With HSE06, we obtain for Nb$_{2}$Mo$_{5}$ [C2/m, no. 12] ((001)-plane biaxial strain: -1.5%) a calculated band gap of 0.00 eV.